DFT results

Formula	Space group	Case	Functional	Result
ordered Ga0.5Al0.5Sb	R3m	temperature: 300	DFT (PBEsol)	lattice thermal conductivity in its best direction at 300 K by the Boltzmann equation in PBEsol 32.55 W/(m K); mean lattice thermal conductivity with one isotope of each element at 300 K by the Boltzmann equation in PBEsol 32.32 W/(m K); share of the heat-carrying phonons' scattering that is by four-phonon collisions at 300 K by the Boltzmann equation in PBEsol 23.8 %; free path beyond which half of the heat is carried at 300 K by the Boltzmann equation in PBEsol 766.2 nm; lattice thermal conductivity along a at 300 K by the Boltzmann equation in PBEsol 32.55 W/(m K); lattice thermal conductivity along b at 300 K by the Boltzmann equation in PBEsol 32.55 W/(m K)
CsAuTe	Pmma	carriers: electrons	a thermal average over PBEsol's bands (fitted to HSE06's, with spin-orbit coupling)	electrons' conductivity mass on HSE06's bands 0.327 mₑ
Fe8Al3	R-3m	-	DFT (r2SCAN)	mean ε2 of the transitions between bands from 800 to 2500 nm 20.1; mean absorption of a small sphere in water from 700 to 1350 nm 6.56 μm² per μm³; mean absorption of a small sphere in water from 400 to 700 nm 17.3 μm² per μm³
Cd2GeS4 (101)	I-42m	-	DFT (r2SCAN)	surface energy 0.3 J/m²